First-principles data

| Formula | Symmetry | Case | Functional | Remark | Isotropic ¹³C hyperfine coupling constant [MHz] | Dipolar ¹³C hyperfine coupling constant T (A∥ = a<sub>iso</sub> + 2T) [MHz] |
|---|---|---|---|---|---|---|
| 4H-silicon carbide | P6<sub>3</sub>mc, hexagonal | defect pair of substitutional Mg on the Si site and substitutional B on the Si site, 4H polytype, charge +1, spin 1, on the quasi-cubic site of Si and the quasi-cubic site of Si, about C1 symmetry, nucleus: C with 3 Si at 1.85 to 1.87 Å and 1 Mg at 2.15 Å, with the most spin | r2SCAN on HSE06 geometries | in a test radical the isotropic part was over 25% off the all-electron value | 33.8 | 21.6 |